Simulation summary

- a-In–Ga–Zn–O with cation ratio In:Ga:Zn = 1:4:1, Ga atom (bonded to 4 O; 3.65 Å from the defect) at an O vacancy holding two H (charge +2; as one H on metal and a hydroxyl; the missing O was bonded to 1 In, 1 Ga and 1 Zn; nearest metals Ga at 2.1 Å, Zn at 2.2 Å, In at 2.7 Å, Ga at 2.8 Å and Zn at 3.1 Å): DFT-r2SCAN (remark: not checked against measurements; a learned potential made the glass; without the cell's charged background, about 0.2 eV higher per unit of positive charge; with the core hole its sign may differ) Ga 1s binding energy shift in the initial-state approximation, relative to the Ga mean in the pristine film -0.08 eV, initial-state gallium 1s core-electron binding energy minus that of the same atom without the defect 0.06 eV
- zinc-blende ZnS, Ge substituting for Zn, charge 0, atom: Zn with 4 S at 2.32 to 2.33 Å, 3.9 Å from the defect: r2SCAN ΔSCF (remark: such values missed their lab check, which had only other elements) Zn 2p core-level binding energy shift from the defect-free crystal -0.01 eV, initial-state component of the zinc 2p XPS chemical shift, referenced to the defect-free host 0.02 eV, screening contribution to the Zn 2p binding-energy shift with respect to the pristine crystal -0.03 eV
- self-trapped holes (a peroxide at charge +2) in amorphous In-Ga oxide (In:Ga = 1:5), on atoms within a few Å of an O site at the VBM, initially bonded to Ga (1.85 Å), Ga (1.90 Å) and In (2.23 Å): DD-PBE0 (remark: a learned potential made the glass; not checked against measurements, and a related check on crystals missed; one site in one model) trap depth E_c − E_t (+2/0) 2.79 eV, trap level E_t − E_v (+2/0) 1.66 eV
- a-In-Ga-O (cation ratio In:Ga = 1:1), In atom (bonded to 5 O at 2.08 to 2.26 Å) (the higher in coupling of 2 such), non-defective cell, melt-quench realization 8: HSE06 on r2SCAN geometries (remark: such values missed their lab check, which had only other elements; a learned potential made the glass) ¹¹⁵In NMR quadrupolar coupling parameter C_Q 253 MHz
- reaction SiF* → F* + Si* on Si-terminated ZrSi2(021) (axes c < a < b): RPBE//rev-vdW-DF2 (remark: not checked against measurements) reaction energy with each species adsorbed separately 0.17 eV
- a bilayer of GaSe-type GaInTe2 (Te-Ga-In-Te from the bottom) sliding from AbbA BaaB to AbbA CbbC stacking, sites lettered from the bottom, anions in capitals: DFT (LDA) (remark: not checked against measurements) peak interlayer shear stress (out of AbbA CbbC stacking) 440 MPa
- a-In-Ga-O (cation ratio In:Ga = 1:2), O atom (bonded to 4 Ga; 2.56 Å from the defect) at interstitial H (charge +1; as a hydroxyl; nearest metals Ga at 2.3 Å, Ga at 2.5 Å, Ga at 2.6 Å, In at 2.8 Å and In at 2.9 Å): LAK on r2SCAN geometries (remark: such values missed their lab check; a learned potential made the glass) NQCC C_Q for ¹⁷O 2.34 MHz
- V2N (P-31m, #162), interstitial C (C_i) diffusion, via kick-out of N by C, along the fastest diffusion direction, [001]: r2SCAN+rVV10 + harmonic transition-state theory on rescaled r2SCAN geometries and vibrations (remark: not checked against measurements; the lowest interstitial has a host atom off its site, which may take a high barrier to reach; in the undisturbed crystal it would dissolve less, bind to vacancies more strongly and perhaps move faster; one saddle of the network is mostly a move of host atoms, with an assumed prefactor) log₁₀[D(100 °C)/(m² s⁻¹)] -41.6, log₁₀[D(400 °C)/(m² s⁻¹)] -26.0, log₁₀[D(800 °C)/(m² s⁻¹)] -18.8, Arrhenius activation energy E_a of diffusion at 400 °C 2.58 eV, log₁₀[D₀/(m² s⁻¹)] at 400 °C -6.7